Calculated properties

When the reaction Mo(CO)6 → Mo(CO)5* + CO* at a full inhibitor layer of 1,3-dimethylimidazol-2-ylidene (bound by IMe → C5H7N2* + ½ H2; 3.4 per nm²) on bare TiN(100) slab (1.78 nm² surface unit cell) is calculated with optB88-vdW//r2SCAN+rVV10 (remark: not checked against measurements; an unconfirmed saddle; its electronic state is in doubt; the adsorbed precursor is ionized, so this holds only at about one per cell), the activation barrier from the adsorbed state is 0.61 eV. When the reaction SiMe2(C2H4CF3)(NMe2) → SiMe2(C2H4CF3)* + NMe2* (SiMe2(C2H4CF3)(NMe2) = (dimethylamino)dimethyl(3,3,3-trifluoropropyl)silane) on amorphous HfO$_{2}$ with 6.7 OH per 100 Å² of surface (1.19 nm² surface unit cell) is calculated with optB88-vdW//r2SCAN+rVV10 (remark: r2SCAN+rVV10 missed its lab check on barriers; one patch of a glass that a learned potential made; other bonds change too; the saddle covers only part of the step), the activation barrier from the adsorbed state is 0.89 eV and the transition-state level, with the zero of energy at the separated reactants is -0.54 eV.